First-principles data

When the reaction Rh(CH2CHCHCH2)(Cp)* → Rh(cyclo[CCHCHCHCH])(CH2CHCHCH2)* + H* on Rh(211) precovered with 7.3 CO per nm² (simulation cell of 1.78 nm² in the surface plane) is calculated with rev-vdW-DF2 (remark: this method missed its lab check on clean surfaces' barriers), the activation energy from the adsorbed reactant is 1.27 eV and the ETS relative to the gas-phase reactant is -1.84 eV.
We ran r2SCAN+rVV10//rev-vdW-DF2 on the reaction Ni(CH2CHCH2)(Cp)* → Ni(Cp)* + CH2CHCH2* on Si-terminated NiSi2(111) precovered with 15.6 Si per nm² (simulation cell of 1.15 nm² in the surface plane) (remark: the same calculation in rev-vdW-DF2 missed its lab check on clean surfaces' barriers; the surface itself rearranges; the layer rearranges into a lower form than its reference; the barrier may be far too high, as the path may not begin at the reactant's lowest pose; the path may rise further; only an estimate, as no saddle converged) and found that its activation energy from the adsorbed reactant is 1.02 eV.
When surface RhCl(CO)₂ splitting into RhCl(CO) and CO, all adsorbed, on Al/Rh-terminated RhAl(110) precovered with 11.9 H per nm² (simulation cell of 1.01 nm² in the surface plane) is calculated with RPBE//rev-vdW-DF2 (remark: the saddle has no imaginary mode on a rigid slab), the activation energy from the adsorbed reactant is 0.87 eV, the ETS relative to the gas-phase reactant is -0.79 eV and the ΔETS relative to the clean surface (gas-phase reference for both) is 0.89 eV.
When CH₃CH(CH₃)NCH(ads) → CH₃C(CH₃)NCH(ads) + H(ads) on Al-terminated NiAl(100) is calculated with RPBE//rev-vdW-DF2, the activation energy from the adsorbed reactant is 1.08 eV.